Computed values

| Compound | Symmetry | Case | Theory | Result |
|---|---|---|---|---|
| Tl₂Mo₃Te₃ | P6̄m2, No. 187 | - | r2SCAN+rVV10 | formation enthalpy -0.2 eV per atom |
| PtGeTe | Pca2₁, No. 29 | temperature: 600, bands: hse06, carriers: holes, doping: 19 | derived from strained cells' stresses (r2SCAN+rVV10) | v_L 4.6 km/s |